Simulation summary

tetragonal Al5Cu2Ni3 (P4/mmm), uniaxially strained by -1.5% along [110] by PBEsol => volume 12 Å³/atom